Calculated properties

compound; space group; method; result
ZrTiRh2Sb2; Pm; HSE06; "calculated minimum direct energy gap 1.49 eV; calculated Eg^SOC 1.45 eV; calculated minimum direct band gap with spin-orbit coupling 1.45 eV"
Li3Ba2US6; C2/m; r²SCAN+rVV10; "average Bader volume of Li 4.1 Å3; average Bader volume of Ba 27.3 Å3; average Bader volume of U 18.1 Å3; average Bader volume of S 34.8 Å3"
Mg2Rh3P; R-3m; r2SCAN; "mean net atomic charge of Mg from Bader analysis 1.60 e; mean net atomic charge of Rh from Bader analysis -0.96 e; mean net atomic charge of P from Bader analysis -0.34 e"
CrBa3O5; I4/mcm; r²SCAN+U; ΔE to next VB (same spin) 0.08 eV
Ga9Co2Ba; P6/mmm; r2SCAN; E_form -0.34 eV per atom
CsIn2NpBr6; R3; r²SCAN+rVV10; E_form -1.43 eV per atom
Ti4Pb2O9F2; C2/m; r2SCAN; "average Bader volume of Pb 20.2 Å3; average Bader volume of Ti 6.9 Å3; average Bader volume of O 13.2 Å3; average Bader volume of F 12.3 Å3"
CaSrBr4; P2/m; r²SCAN + SOC; "valence-band spin-splitting energy 0.00 meV; valence-band spin-splitting coefficient α 0.00 eV Å; CB spin splitting 0.00 meV; spin-splitting coefficient αCB 0.00 eV Å"